Ba3SiSe2S2O (#8) by PBEsol -> transverse elastic wave velocity in the polycrystal 1.933 km s⁻¹, Debye temperature from elastic constants 211.3 K
GaAlP2 (R3m) by PBEsol -> transverse elastic wave velocity in the polycrystal 3.822 km s⁻¹, Debye temperature from elastic constants 461.3 K
EuPtSn2Si (#107) by HSE06 -> transverse elastic wave velocity in the polycrystal 2.129 km s⁻¹, Debye temperature from elastic constants 248.8 K
NbNiSi2 (#129) by HSE06 -> transverse elastic wave velocity in the polycrystal 4.553 km s⁻¹, Debye temperature from elastic constants 628.2 K
ordered LiIn0.5Ga0.5SeTe (#5) by PBEsol -> transverse elastic wave velocity in the polycrystal 1.712 km s⁻¹, Debye temperature from elastic constants 189.1 K
LiZnH3 (#167) by optB88-vdW -> transverse elastic wave velocity in the polycrystal 2.390 km s⁻¹, Debye temperature from elastic constants 368.5 K
ordered Zn0.4Cd0.6S0.4Te0.6 (#44) by Stillinger-Weber (force field) -> transverse elastic wave velocity in the polycrystal 2.209 km s⁻¹, Debye temperature from elastic constants 242.2 K
MnGeN2 (#194) by r²SCAN -> transverse elastic wave velocity in the polycrystal 4.494 km s⁻¹, Debye temperature from elastic constants 673.1 K